Simulation summary

Q: What does one-shot HSE06 on r2SCAN+rVV10 orbitals and geometries give for a free-standing (100) film of 6 cation layers cut from monoclinic (P21/c) HfO2 (at +3% biaxial strain, bare) (remark: not checked against measurements; the k-mesh can miss a band edge)?
A: The ionisation energy (mean of both faces) is 8.32 eV, the electron affinity (mean of both faces) is 3.04 eV and the calculated band gap (counting any surface states) is 5.29 eV.

Task: estimate the one-shot HSE06 on r2SCAN+rVV10 orbitals and geometries result for a free-standing (110) slab of polar orthorhombic (Pca21) ZrO₂ with 8 cation layers (polar axis along c, 3 HCl adsorbed on each surface per 37 Å² cell) (remark: not checked against measurements; sensitive to the arrangement of H; the k-mesh can miss a band edge).
Answer: electron affinity (from the bulk band edge, mean of both faces) 3.80 eV

Q: What does DD-PBE0 on HSE06 geometries give for La incorporated on the Zr sublattice in HfZrO₄ (#7) (polar orthorhombic phase, Hf and Zr in alternate (001) planes, charge 0, spin 1/2, about C1 symmetry, nucleus: O with 2 Zr at 2.03 to 2.18 Å and 1 Hf at 2.13 Å, 4.56 Å from the atom with the most spin) (remark: a lower, rearranged state exists)?
A: The isotropic ¹⁷O hyperfine coupling a is -2.29 MHz, the axial ¹⁷O hyperfine coupling b (A∥ = a + 2b) is -3.06 MHz, the quadrupole coupling eQVzz/h of ¹⁷O is 1.38 MHz and the net spin on the atom (in its Voronoi cell) is 0.017 electrons.

Task: estimate the r²SCAN result for Ge migration by the interstitial mechanism in TiSi2 (Fddd) (axes a < b < c).
Answer: Bader charge of Ge (at the transition state) -1.22 e, magnetic moment of Ge (at the transition state) 0.0 μB, relaxation volume (at the transition state) 21.8 Å³, shortest Ge-Si distance (at the transition state) 2.28 Å and shortest Ge-Ti distance (at the transition state) 2.52 Å

Task: estimate the LDA on rescaled PBEsol geometries result for the (3 3 2̄)-oriented surface of WSi₂ (C11b structure, unreconstructed, vicinal to (110), lowest-energy edge termination in PBEsol at midway chemical potentials, whose least coordinated atom is Si with 5 neighbours, with 1 more Si atom per period than the crystal and its terraces would have) (remark: not checked against measurements).
Answer: surface energy (chemical potentials midway between the pure elements' limits) 2.54 J/m2

Task: estimate the ωB97M-V//ωB97X-D3(BJ) result for the gas-phase ion-pair formation e⁻ + InH2(NMe3) → InH2⁻ + NMe3⁺ + e⁻ (remark: not checked against measurements).
Answer: thermochemical threshold energy at 0 K 7.13 eV

Q: What does HSE06 on r2SCAN+rVV10 geometries give for m-ZrO₂ (space group P21/c) with substitutional La at 6.25% and Al at 6.25% of cation sites plus charge-compensating vacancies at 3.12% of O sites (σ = 0, single SQS configuration, Zr₂₈La₂Al₂O₆₂) (remark: not checked against measurements; the polar phase is strongly distorted)?
A: The energy relative to the polar Pca21 phase is -32.2 meV per formula unit.

Measurements on ZnSe (F-43m) find a defect level above the valence band of 1.1 eV (for Fe, donor (0/+), substitutional on cation site).
Task: estimate the DD-RSH-CAM result for Fe on Zn's site in zinc-blende ZnSe (F-43m) (remark: less sure for a partly filled d or f shell; this method missed its lab check).
Answer: transition level above valence band (+1/0) 0.60 eV and transition level below conduction band (+1/0) 2.48 eV